KYBeF6 [P2_1/m, monoclinic], gap: G0W0
functional: the Bethe-Salpeter equation (on r2SCAN's bands)
BSE binding energy of the lowest singlet exciton: 2.550 eV
energy offset ΔE of the lowest optically bright exciton from the lowest singlet state: 335 meV
offset above S1 of the lowest singlet exciton that is not optically dark: 335 meV
total oscillator strength density of the lowest-lying bright exciton: 0.25 per nm³
lowest bright exciton oscillator strength for optimally polarised light: 0.7 per nm³
E(S1) − E(T1): 117.0 meV